Simulation summary

We ran rMS-RPBEl on Sc4TeSe3 [Pm-3m] and found that its volume is 22.2 Å³/atom.
When a sheet of HfTaS2Se2 [Cm] (2 layers) is calculated with LDA (remark: doubtful), the work function is 5.18 eV.
We ran r2SCAN on ilmenite zinc tin trioxide(10-11) (film 4.4 angstroms in thickness) and found that its ionization energy is 7.00 eV.
We ran PET-OMat-S (machine-learned potential) on the (11-20) surface of AgAuCuSn [P3m1] (4.2 Å film) and found that its surface energy is 0.68 J/m2.